Calculated properties

PrAlSi2 in P-3m1 by r²SCAN → absorptive part of the interband relative permittivity at 3 eV 16, absorptive part of the interband relative permittivity at 5 eV 11
Cs2Te5 in #63 by r²SCAN + spin-orbit coupling → valence-band spin splitting 0.00 meV, valence-band spin-splitting coefficient α 0.00 eV Å, SOC-induced conduction-band spin splitting 0.00 meV, CB spin-splitting coefficient α 0.00 eV Å
BaCu5AuP2 in P4/mmm by r²SCAN → real part of the dielectric function at 633 nm 1.2, absorptive part ε2 of the complex permittivity for 633 nm light 15
CaMg4In5 in P4/mmm by r²SCAN → spectral width of the hyperbolic regime 0.00 eV, mean imaginary part of the interband dielectric function from 800 to 2500 nm 47
C16H19BrO2S in #2 by r²SCAN+rVV10 → EFG tensor eigenvalue Vzz for S -18.8 ×10²¹ V/m², sulfur electric field gradient (EFG) asymmetry parameter 0.30, S quadrupolar coupling magnitude 31.5 MHz, highest-frequency S NQR line 16.0 MHz, EFG tensor eigenvalue Vzz for Br 73.3 ×10²¹ V/m², bromine electric field gradient (EFG) asymmetry parameter 0.02
V2CrB2 in P4/mbm by r²SCAN → EFG tensor eigenvalue Vzz for V 0.82 ×10²¹ V/m², vanadium electric field gradient (EFG) asymmetry parameter 0.57, V quadrupolar coupling magnitude 1.03 MHz, highest-frequency V NQR line 0.213 MHz, EFG tensor eigenvalue Vzz for Cr 1.43 ×10²¹ V/m², chromium electric field gradient (EFG) asymmetry parameter 0.00
In9Zn2Ca3 in #71 by r²SCAN → wavelength of the reflectance dip 610 nm, dip reflectance 66 %
YInGaSn in Pmmm by r²SCAN → tin 5p occupation number per atom 2.6, centre of gravity of the occupied Sn 5p states with respect to the Fermi energy -3.12 eV
Cu2NaK3P2 in #6 by r²SCAN → Cu quadrupolar coupling magnitude 53.0 MHz, highest-frequency Cu NQR line 26.6 MHz
PdCu2LiCl6 in #1 by r²SCAN → saturation magnetization 0.054 T
LaFe4Al in Cmmm by r²SCAN → aluminum 3p occupation number per atom 2.6, centre of gravity of the occupied Al 3p states with respect to the Fermi energy -2.76 eV
CrSrN3 in #11 by r²SCAN → Cr quadrupolar coupling magnitude 1.54 MHz, highest-frequency Cr NQR line 0.820 MHz